gas-phase ligand exchange Mo(CH2CHCH2)Cp(CO)2 + Al(C2H5)3 → Mo(C2H5)Cp(CO)2 + Al(CH2CHCH2)(C2H5)2 by ωB97X-D3(BJ) -> S(products) − S(reactants) at 298 K and 1 bar 5.1 J/(mol K), ZPE contribution to the enthalpy of reaction -1.2 kJ mol⁻¹
gas-phase oxidative addition TaHCp2 + HI → TaH2Cp2I by ωB97X-D3(BJ) -> S(products) − S(reactants) at 298 K and 1 bar -175.6 J/(mol K), ZPE contribution to the enthalpy of reaction 20.4 kJ mol⁻¹
oxidative addition reaction Rh(CH₂CHCH₂)(CO) + SiHCl₃ → RhH(CH₂CHCH₂)(SiCl₃)(CO) in the gas phase by ωB97X-D3(BJ) (remark: the bond is only partly broken in the product) -> S(products) − S(reactants) at 298 K and 1 bar -178.7 J/(mol K), ZPE contribution to the enthalpy of reaction 3.4 kJ mol⁻¹
homogeneous gas-phase protolytic reaction between TiBr₂Cl₂ and HCl producing TiBrCl₃ and HBr by ωB97X-D3(BJ) -> S(products) − S(reactants) at 298 K and 1 bar -0.9 J/(mol K), ZPE contribution to the enthalpy of reaction -0.7 kJ mol⁻¹
B(CH₃)₃ + NH₂ → B(CH₂)(CH₃)₂ + NH₃ (abstraction, gas phase) by ωB97X-D3(BJ) -> S(products) − S(reactants) at 298 K and 1 bar 5.8 J/(mol K), ZPE contribution to the enthalpy of reaction 7.8 kJ mol⁻¹
the gas-phase protolysis BCl2OCH3 + CH3OH → BCl(OCH3)2 + HCl by ωB97X-D3(BJ) -> S(products) − S(reactants) at 298 K and 1 bar -22.9 J/(mol K), ZPE contribution to the enthalpy of reaction -6.9 kJ mol⁻¹
gas-phase ligand exchange Rh(EtCp)(cod) + Al(CH3)3 → Rh(CH3)(cod) + Al(EtCp)(CH3)2, cod: 1,5-cyclooctadiene by ωB97X-D3(BJ) -> S(products) − S(reactants) at 298 K and 1 bar 22.9 J/(mol K), ZPE contribution to the enthalpy of reaction -0.5 kJ mol⁻¹
homogeneous gas-phase protolytic reaction between SiH(CH₃)(OCH₃)₂ and CH₃OH producing SiH(OCH₃)₃ and CH₄ by ωB97X-D3(BJ) -> S(products) − S(reactants) at 298 K and 1 bar -23.4 J/(mol K), ZPE contribution to the enthalpy of reaction -1.2 kJ mol⁻¹
gas-phase reaction RuCp(dmpd) + NH3 → Ru(dmpd)(NH2) + CpH, dmpd: 2,4-dimethylpentadienyl by PBE0-D3(BJ) (remark: not checked against measurements) -> reaction entropy at a temperature of 298 K and a pressure of 1 bar 44 J/(mol K)
gas-phase ligand exchange MnCp2 + Al(CH3)3 → Mn(CH3)Cp + Al(CH3)2Cp by ωB97X-D3(BJ) (remark: a ground state's spin is unsure) -> S(products) − S(reactants) at 298 K and 1 bar 3.5 J/(mol K), ZPE contribution to the enthalpy of reaction 2.8 kJ mol⁻¹
gas-phase reaction MoOCl4 + SiH3OSiOSiH3 → MoO(SiCl(OSiH3)2)Cl3, second reactant: a molecular model of a twofold Si, which is a silylene; surface modeled: silica by ωB97X-D3(BJ) -> S(products) − S(reactants) at 298 K and 1 bar -181.4 J/(mol K), ZPE contribution to the enthalpy of reaction 7.9 kJ mol⁻¹
the gas-phase oxidative addition NbHCp2 + CH3OH → NbH2(CH3O)Cp2 by ωB97X-D3(BJ) (remark: the path may end in a higher isomer of the product) -> S(products) − S(reactants) at 298 K and 1 bar -181.6 J/(mol K), ZPE contribution to the enthalpy of reaction 3.9 kJ mol⁻¹
gas-phase reaction Hf(CH3O)3Cp + cyclo[NHSiH2NHSiH2] → Hf(cyclo[NSiH2NHSiH2])(CH3O)2Cp + CH3OH, second reactant: a molecular model of a silazane ring of two Si; surface modeled: silicon nitride by ωB97X-D3(BJ) (remark: a structure keeps a stray imaginary mode) -> S(products) − S(reactants) at 298 K and 1 bar -9.3 J/(mol K)
protonolysis reaction ReCl₅ + CH₃CH(CH₃)OH → Re(CH₃CH(CH₃)O)Cl₄ + HCl in the gas phase by ωB97X-D3(BJ) -> S(products) − S(reactants) at 298 K and 1 bar -22.7 J/(mol K), ZPE contribution to the enthalpy of reaction -10.1 kJ mol⁻¹
gas-phase protolysis Mo((CH3)3CN)2(N(CH3)2)2 + CH3OH → Mo((CH3)3CN)2(N(CH3)2)(CH3O) + HN(CH3)2 by ωB97X-D3(BJ) -> S(products) − S(reactants) at 298 K and 1 bar 4.7 J/(mol K), ZPE contribution to the enthalpy of reaction 3.8 kJ mol⁻¹
the gas-phase protolysis Al(CH3O)2(CH3) + CH3OH → Al(CH3O)3 + CH4 by ωB97X-D3(BJ) -> S(products) − S(reactants) at 298 K and 1 bar -36.6 J/(mol K), ZPE contribution to the enthalpy of reaction 0.2 kJ mol⁻¹
ligand exchange Zr(N(CH₃)₂)4 + BH₃ → ZrH(N(CH₃)₂)3 + BH₂N(CH₃)₂ in the gas phase by ωB97X-D3(BJ) -> S(products) − S(reactants) at 298 K and 1 bar 1.9 J/(mol K), ZPE contribution to the enthalpy of reaction 11.6 kJ mol⁻¹
the gas-phase oxidative addition Pt(CH3)2 + PH3 → PtH(CH3)2(PH2) by ωB97X-D3(BJ) (remark: a species has a lower, rearranged form; a species is a high-lying triplet, not what would really form) -> S(products) − S(reactants) at 298 K and 1 bar -125.9 J/(mol K), ZPE contribution to the enthalpy of reaction 0.7 kJ mol⁻¹
the gas-phase ligand exchange WH(CH3)5 + AlH3 → WH2(CH3)4 + AlH2(CH3) by ωB97X-D3(BJ) -> S(products) − S(reactants) at 298 K and 1 bar 37.8 J/(mol K), ZPE contribution to the enthalpy of reaction 0.7 kJ mol⁻¹
metathesis reaction ZrF₄ + SiCl₄ → ZrClF₃ + SiCl₃F in the gas phase by ωB97X-D3(BJ) -> S(products) − S(reactants) at 298 K and 1 bar 22.9 J/(mol K), ZPE contribution to the enthalpy of reaction 1.3 kJ mol⁻¹
gas-phase ligand exchange Ru(Me-amd)2(CO)2 + Al(CH3)3 → Ru(Me-amd)(CH3)(CO)2 + Al(Me-amd)(CH3)2, Me-amd: N,N'-dimethylacetamidinate by ωB97X-D3(BJ) (ωB97X-V for some structures) -> S(products) − S(reactants) at 298 K and 1 bar 0.9 J/(mol K)
gas-phase abstraction Ni(EtCp)2 + F → Ni(cyclo[C(CHCH3)CHCHCHCH])(EtCp) + HF by ωB97X-D3(BJ) -> S(products) − S(reactants) at 298 K and 1 bar 7.2 J/(mol K), ZPE contribution to the enthalpy of reaction -6.6 kJ mol⁻¹
the gas-phase oxidative addition Rh(hfac)(CO)2 + CH3OH → RhH(CH3O)(hfac)(CO)2, hfac: hexafluoroacetylacetonate by ωB97X-D3(BJ) (remark: a species has a lower, rearranged form) -> S(products) − S(reactants) at 298 K and 1 bar -165.8 J/(mol K), ZPE contribution to the enthalpy of reaction -0.8 kJ mol⁻¹